Computed values

Within ωB97M-V//ωB97X-D3(BJ), the electron-induced ion-pair dissociation of gaseous InCl$_{3}$(CO) into CO⁺ and InCl$_{3}$⁻ (remark: not checked against measurements) is found to have a 0 K thermochemical threshold energy of 12.13 eV.
Within harmonic transition-state theory on rev-vdW-DF2, the reaction SiF3CH3* → SiF2CH3* + F* on Si-terminated PtSi(011) (axes b < a < c) (remark: this method missed its lab check on barriers) is found to have a log10(k$_{f}$/s⁻¹) at 200 °C of 1.6, a log10(k$_{f}$/s⁻¹) at 300 °C of 3.4, a log10(k$_{f}$/s⁻¹) at 400 °C of 4.7, a base-10 logarithm of the per-site reverse rate constant in s⁻¹ at 300 °C and unit coverages of -4.2 and a log10 of the reactive sticking coefficient at 300 °C of -9.8.